formula, space group, case, method, remark, result
SnHfSiO6, "P2, No. 3", uniaxial [010] strain of -1%, r2SCAN, doubtful: it includes the strain energy of another functional's geometry, energy relative to the unstrained cell 0.241 meV/atom
double perovskite strontium magnesium tungstate, "I4/m, No. 87", uniaxial [001] strain of +0.5%, SevenNet-l3i5 (machine-learned potential), -, "energy relative to the unstrained cell 0.155 meV/atom; uniaxial stress, positive in tension 0.754 GPa"
CZTSe, "I-42m, No. 121", biaxially strained by +2.4% in the (001) plane, r2SCAN, -, strain normal to the (001) plane -2.995 %
Ti2ZrMoC4, C2/m, -, PET-OMat-S (machine-learned potential), -, bulk modulus 257 GPa
TiGaAl2Sb4, "P-4m2, No. 115", -, r2SCAN, -, volume 30.0 Å³ per atom
InGa3Al2P6, "R3, No. 146", -, PBEsol, -, lowest optical phonon at the zone centre (negative if imaginary) 68.77 cm⁻¹
Ga2AlP2As, "P3m1, No. 156", -, GFN1-xTB (tight binding), -, elastic constant C44 27.42 GPa
InAlPSb, Pmm2, -2% uniaxial strain along [001], PBEsol, -, longest distance from P to its first shell of neighbours 2.577 Å; mean transverse strain 0.691 %